Task: estimate the ωB97X-D3(BJ) result for gaseous LaCp2H⁺ (doublet, rearranged, cation of: bis(cyclopentadienyl)hydridolanthanum).
Answer: Hirshfeld charge on La 0.87 e and Hirshfeld spin population on the La atom 0.33

Q: What does ωB97X-D3(BJ) give for gaseous LaCl2(NHtBu)⁺ (doublet, rearranged, cation of: (tert-butylamido)dichlorolanthanum)?
A: The Hirshfeld charge on La is 1.04 e, the partial charge per Cl atom (Hirshfeld) is -0.26 e, the Hirshfeld spin population on the La atom is 0.03 and the Hirshfeld spin population per Cl atom is 0.00.